First-principles data

| Crystal | Space group | System | Functional | Remark | Result |
|---|---|---|---|---|---|
| amorphous indium zinc oxide with an atomic In:Zn ratio of 1:2 | - | Zn atom (neighbours O at 1.94, 1.96 and 2.03 Å; H at 1.66 Å; nearest metal Zn at 2.95 Å; 1.66 Å from the defect) at an O vacancy holding one H (charge +1; as H on metal; the missing O was bonded to 4 Zn; nearest metals Zn at 1.8 Å, Zn at 1.8 Å, Zn at 2.0 Å, Zn at 2.4 Å and Zn at 3.1 Å) | r²SCAN ΔSCF | not checked against measurements; a learned potential made the glass; without the cell's charged background, about 0.2 eV higher per unit of positive charge | Zn 2p binding energy relative to the average for zinc in the defect-free film 0.30 eV |
| the gas-phase dissociative electron attachment e⁻ + Ta(NtBu)(NH2) → Ta(NH2) + NtBu⁻ | - | - | CCSD(T)//ωB97X-D3(BJ) | not checked against measurements; spin-contaminated | thermochemical threshold Eth(0 K) 5.79 eV |
| gaseous CoCp(C2H4) | - | name: (cyclopentadienyl)(ethylene)cobalt | binary-encounter-Bethe (BEB) theory on G0W0 levels//ωB97X-D3(BJ) | not checked against measurements | Maxwellian EII rate coefficient at kT_e = 2 eV 1e-15 m³/s; Maxwellian EII rate coefficient at kT_e = 3 eV 6.2e-15 m³/s; Maxwellian EII rate coefficient at kT_e = 5 eV 3.3e-14 m³/s; Maxwellian EII rate coefficient at kT_e = 10 eV 1.6e-13 m³/s |
| amorphous gallium zinc oxide with an atomic Ga:Zn ratio of 5:1 | - | Ga atom (bonded to 4 O at 1.83 to 1.91 Å), undefected host, quenched structure no. 3 | r2SCAN | such values missed their lab check; a learned potential made the glass | C_Q(⁷¹Ga) 20.3 MHz; electric field gradient asymmetry parameter 0.75 |
| loss of one H atom from adsorbed SiH₄ to the Rh(111) surface, leaving SiH₃* and H*, at a fluorine precoverage of 11.9 atoms per nm² | - | in-plane cell area 1.01 nm² | harmonic transition-state theory on RPBE//rev-vdW-DF2 | an adsorbed state may be short-lived | common logarithm of the rate constant of the back reaction in s⁻¹ per site, at 300 °C and unit coverages 10.8 |
| GaAs | F4̄3m | Ni interstitial at the Ga core of the vacancy-type Frank partial, Burgers vector b = 1/3⟨111⟩, dislocation line ∥ ⟨110⟩, stacking fault plane (111), most stable core found, defect spacing along the line 16.0 Å | r2SCAN | - | shortest bond length of Ni at the dislocation core in the +1 charge state 2.35 angstrom; Löwdin charge on Ni at the dislocation core in charge state +1 0.60 e; Hirshfeld moment on the Ni atom at the dislocation core (q = +1) 0.39 μB; distance from the dislocation core center to the most stable site, q = +1 1.7 angstrom; excess Voronoi cell volume in the defect-free core at its preferred segregation site (charge state +1) 1.8 % |
| rutile SnO₂ | P4₂/mnm | vanadium-on-tin substitution, total spin moment of 1 μB in the +2 charge state and 0 μB in the +1 charge state | HSE06 | the carrier changes its orbital on the way; from an extrapolated curve; such barriers missed their lab check, and real ones can be far lower | Marcus barrier for electron capture in charge state +2 0.40 eV; Eb,p (classical, CC diagram, q = +1 before capture) 0.25 eV; Marcus-theory energy barrier to hole capture, initial charge +1 0.23 eV |
| single Ti adatom on monolayer h-BN under 3% of biaxial tension | - | - | rev-vdW-DF2 | the same calculation in r2SCAN+rVV10 missed its lab check on metal adatoms; a closer site of lower spin may have been missed | E_ads (vs. isolated atom, negative = bound) -1.084 eV |
| amorphous In-Ga oxide (In:Ga = 1:5) | - | O atom (neighbours Ga at 1.83 Å (which has 4 O), Ga at 1.89 Å (4 O), Ga at 2.14 Å (5 O); 1.45 Å from the defect) at an O vacancy (charge +2; the missing O was bonded to 1 In and 2 Ga; nearest metals Ga at 1.7 Å, Ga at 2.3 Å, In at 2.5 Å, Ga at 3.0 Å and Ga at 3.2 Å) | r²SCAN with half a core hole | such values missed their lab check; a learned potential made the glass | O K-edge XAS onset shift vs. the same atom in the defect-free structure -0.40 eV; O K-edge XAS centroid shift vs. the same atom in the defect-free structure -0.49 eV |
| the reaction Sc(Me-amd)Cp2* → Sc(CH3NC(CH3)NCH2)Cp2* + H* on Sc/Si-terminated ScSi(010) (axes c < a < b) | - | Me-amd: N,N'-dimethylacetamidinate | harmonic transition-state theory on rev-vdW-DF2 | this method missed its lab check on barriers; further bonds break past the saddle | log10 of the reaction probability per gas-surface collision at 300 °C 0.0 |
| parallel WSi₂N₄ bilayer sliding from AbBcBbA BcCaCcB to AbBcBbA CaAbAaC stacking | - | at 8 GPa vertical pressure, sites listed from the bottom up, capitals for anions | r²SCAN+rVV10 | not checked against measurements | shear DW energy (FK model) 2.933 eV/nm; γDW (tensile, Frenkel-Kontorova) 4.888 eV/nm; tensile soliton width (Frenkel-Kontorova model) 7.00 nm |
| hydroxylated wurtzite ZnO(0001), with 5.6 bridging OH per nm² | - | reaction OH* + H2S → SH* + H2O (surface group's replacement), 1.08 nm² cell | r²SCAN+rVV10 | the polar slab has an unscreened field; the saddle covers only a later part of the step | length of the longest of 3 scissile Zn–O bonds in the TS geometry 2.97 angstrom; minimum possible magnitude of the imaginary frequency at the saddle point 67 cm⁻¹ |